formula; symmetry; case; method; remark; formation enthalpy [eV]
ZrFe6Ge6; P6/mmm; neutral Fe vacancy, 39-atom cell, from the pure elements; PET-OMat-S (machine-learned potential); not the ground state; 0.76
Y2TeSe; P4mm; Se(Te) (q = 0), 32-atom cell, from the pure elements; r²SCAN+SOC; doubtful: it includes the strain energy of another functional's geometry; -1.01
In5AlAs6; C2; neutral In vacancy (site 1 of 5), 36-atom cell, from the pure elements; HSE06 hybrid DFT; doubtful: it includes the strain energy of another functional's geometry; 4.41
Al4Cu3AgLa2; P-4m2; V(Al) (q = 0) (site 3 of 3), 30-atom cell, from the pure elements; HSE06 hybrid DFT; doubtful: it includes the strain energy of another functional's geometry; 1.42
Rh2IrW; Amm2; Ir(W) (q = 0) (site 2 of 2), 32-atom cell, from the pure elements; HSE06 hybrid DFT; doubtful: it includes the strain energy of another functional's geometry; 2.07
In3GaAl4Sb8; Pm; neutral Sb vacancy (site 1 of 8), 32-atom cell, from the pure elements; HSE06 hybrid DFT; doubtful: it includes the strain energy of another functional's geometry; 2.61
In2YRbI6; R3; V(I) (q = 0) (2-fold site), 30-atom cell, from the pure elements; r2SCAN meta-GGA; -; 2.99
AlCo2Ta2Sb; I-42d; V(Co) (q = 0), 24-atom cell, from the pure elements; DFT-LDA; doubtful: it includes the strain energy of another functional's geometry; 3.83
Co4CaP2; P4_2/mnm; V(Co) (q = 0), 28-atom cell, from the pure elements; DFT (PBEsol); -; 1.69
FeCo14Ge; P4/mmm; neutral Co vacancy (site 3 of 5), 32-atom cell, from the pure elements; DFT (PBEsol); -; 2.00
Sn2InCu; P4/mmm; Sn(Cu) (q = 0), 32-atom cell, from the pure elements; HSE06 hybrid DFT; doubtful: it includes the strain energy of another functional's geometry; 1.06
Ti3N; P6322; neutral Ti vacancy, 24-atom cell, N-rich; HSE06 hybrid DFT; doubtful: it includes the strain energy of another functional's geometry; 2.73
Pt13Ag3; Amm2; neutral Pt vacancy (site 6 of 7), 32-atom cell, Pt-rich; HSE06 hybrid DFT; doubtful: it includes the strain energy of another functional's geometry; 1.08
LiNaRb2Te2; P-4m2; Na(Li) (q = 0), 24-atom cell, from the pure elements; HSE06 hybrid DFT; doubtful: it includes the strain energy of another functional's geometry; 0.11
Al4Au2YSi; P4/nmm; Al(Au) (q = 0) (8-fold site), 32-atom cell, from the pure elements; PET-OMat-S (machine-learned potential); -; 2.07
FeTa2S6; C2/m; neutral Ta vacancy, 27-atom cell, from the pure elements; MACE-MPA-0 (machine-learned potential); doubtful: it includes the strain energy of another functional's geometry; 5.59
Ti3NbO8; Pmm2; V(Ti) (q = 0) (site 3 of 3), 24-atom cell, from the pure elements; rev-vdW-DF2; doubtful: it includes the strain energy of another functional's geometry; 10.10
Al3Zn4La2Si; P-4m2; V(Si) (q = 0), 40-atom cell, from the pure elements; r2SCAN meta-GGA; -; 1.03
Ca4ZnSn2; R-3m; neutral Ca vacancy (5-fold site), 28-atom cell, from the pure elements; r2SCAN meta-GGA; -; 1.73
Sn2Pb4S3Te3; P3m1; Sn(i) (q = 0), 48-atom cell, from the pure elements; BLYP; doubtful: it includes the strain energy of another functional's geometry; 3.21
NaAgO; Cmme; neutral Ag interstitial, 24-atom cell, from the pure elements; vdW-DF3-opt2; -; 2.81
Ga3As2Sb; R3; V(Ga) (q = 0) (site 4 of 4), 24-atom cell, from the pure elements; mBEEF; doubtful: it includes the strain energy of another functional's geometry; 3.23
Al3GaSb4; Amm2; Sb(i) (q = 0), 32-atom cell, from the pure elements; r2SCAN meta-GGA; -; 3.21
BiPdMg2; P4/mmm; V(Pd) (q = 0), 32-atom cell, from the pure elements; r2SCAN meta-GGA; -; 1.48